Computed values

Compound, Space group, System, Functional, Result
Cs2TaBr2I4, C2/m, "(110) slab, 12.9 Å slab", DFT-PBEsol, specific surface energy 0.07 J/m2
Al4PAs3, Pm, "neutral As interstitial, 32-atom cell, from the pure elements", PET-OMat-S (machine-learned potential), energy of formation 2.77 eV